DFT results

* clean (100)-oriented TiN surface, surface Ti atom (bonded to 5 N, and to F of the adsorbate; 0.1 Å below the adsorbate-free surface's top heavy atom) beside intact adsorbed CF3, coverage 0.86 per nm²: PBEsol ΔSCF on r²SCAN+rVV10 geometries (remark: its lab check passed, but had no case like this) Ti 2p3/2 chemical shift referenced to the substrate's own Ti 2p3/2 line 0.21 eV
* hydroxylated wurtzite ZnO(10-10), with 3.0 terminal OH, 3.0 bridging OH and 3.0 H2O per nm², Ti atom (in C9H21O3Ti; bonded to 3 O, and to O of the surface) of the adsorbed product of the step O-H* + Ti(OiPr)4 → O-Ti(OiPr)3* + iPrOH, coverage 0.75 per nm²: r²SCAN ΔSCF on r²SCAN+rVV10 geometries (remark: not checked against measurements; the product may have lower forms; less sure, as electrons probably drifted into a level that the hole pulls down; less sure for a transition metal in a compound) core-level Ti 2p3/2 binding-energy shift (relative to Ti bonded to 4 O in gaseous Ti(OiPr)4) -0.95 eV, final-state (screening) part of the Ti 2p3/2 shift (relative to Ti bonded to 4 O in gaseous Ti(OiPr)4) -0.79 eV
* clean (101) face of TiO<sub>2</sub> in the anatase structure, surface Ti atom (bonded to 5 O, and to N of the adsorbate; 0.6 Å below the adsorbate-free surface's top heavy atom) beside intact adsorbed SiMe3(NMe2), coverage 0.86 per nm²: PBEsol ΔSCF on r²SCAN+rVV10 geometries (remark: its lab check passed, but had no case like this; less sure, as electrons probably drifted into a level that the hole pulls down; less sure for a transition metal in a compound) Ti 2p3/2 chemical shift referenced to the substrate's own Ti 2p3/2 line -0.05 eV
* NH<sub>2</sub>/NH-terminated β-Si<sub>3</sub>N<sub>4</sub>(0001) with 6.0 NH<sub>2</sub> nm⁻² and 6.0 NH nm⁻², Ti atom (in Cl3H5HfN3Ti; bonded to 2 N and 3 Cl, and to N of the surface) of the adsorbed product of the step Hf-N-H* + TiCl4 → Hf-N-TiCl3* + HCl (earlier: HfCl4 binds at N-H and loses Cl as HCl, then NH3 replaces the grafted group's Cl with NH2, releasing HCl (three times)), coverage 0.67 per nm²: PBEsol ΔSCF on r²SCAN+rVV10 geometries (remark: not checked against measurements; the product may have lower forms; less sure, as electrons probably drifted into a level that the hole pulls down; less sure for a transition metal in a compound) ΔE<sub>B</sub>(Ti 2p3/2) relative to Ti bound to 4 Cl in TiCl<sub>4</sub>(g) -4.28 eV
* uncovered (111) face of rhodium, Ti atom (in I3Ti; bonded to 3 I, and to 4 Rh of the surface) of reacted TiI4 (split into I3Ti (on Rh) and I (on Rh)), coverage 1.01 per nm²: RPBE ΔSCF on r²SCAN+rVV10 geometries (remark: not checked against measurements; other products may be lower; less sure for a transition metal in a compound) core-level Ti 2p3/2 binding-energy shift (relative to Ti bonded to 4 I in gaseous titanium tetraiodide, after adding the adsorbate-free surface's work function) -3.43 eV
* hydroxyl-covered monoclinic ZrO<sub>2</sub>(-111) with a bridging OH density of 4.5 × 10¹⁴ cm⁻², Ti atom (in Cl3Ti; bonded to 3 Cl, and to 2 O of the surface) of the adsorbed product of the step O-H* + TiCl4 → O-TiCl3* + HCl, coverage 0.75 per nm²: HSE06 ΔSCF on r²SCAN+rVV10 geometries (remark: not checked against measurements; the product may have lower forms; less sure, as electrons probably drifted into a level that the hole pulls down; less sure for a transition metal in a compound) ΔE<sub>B</sub>(Ti 2p3/2) relative to Ti bound to 4 Cl in TiCl<sub>4</sub>(g) -2.76 eV
* hydroxylated rutile SnO<sub>2</sub>(110) slab, 4.7 terminal OH and 4.7 μ-OH per nm², Ti atom (in Cl3Ti; bonded to 3 Cl, and to 2 O of the surface) of the adsorbed product of the step O-H* + TiCl4 → O-TiCl3* + HCl, coverage 0.78 per nm²: HSE06 ΔSCF on r²SCAN+rVV10 geometries (remark: not checked against measurements; the product may have lower forms; less sure for a transition metal in a compound) ΔE<sub>B</sub>(Ti 2p3/2) relative to Ti bound to 4 Cl in TiCl<sub>4</sub>(g) -2.07 eV
* amorphous Al2O3 with 7.2 OH per nm², Ti atom (in Cl3Ti; bonded to 3 Cl, and to O of the surface) of the adsorbed product of the step O-H* + TiCl4 → O-TiCl3* + HCl, coverage 0.90 per nm²: PBEsol ΔSCF on r²SCAN+rVV10 geometries (remark: not checked against measurements; one small patch, and a learned potential made the glass; the surface is metastable, as it has a lower form; the product may have lower forms; less sure, as electrons probably drifted into a level that the hole pulls down; less sure for a transition metal in a compound) ΔE<sub>B</sub>(Ti 2p3/2) relative to Ti bound to 4 Cl in TiCl<sub>4</sub>(g) -2.11 eV